Simulation summary

formula, system, method, remark, on-site spring constant k_min of silicon in the most compliant direction [eV/Å²], middle eigenvalue of the on-site force-constant matrix of Si [eV/Å²], largest eigenvalue of the on-site force-constant matrix of Si [eV/Å²]
α-GaN, "silicon-for-nitrogen substitution (Si_N), neutral, 1 unpaired electron", HSE06, "from a small supercell, whose images affect the defect strongly", 13.9, 18.3, 22.3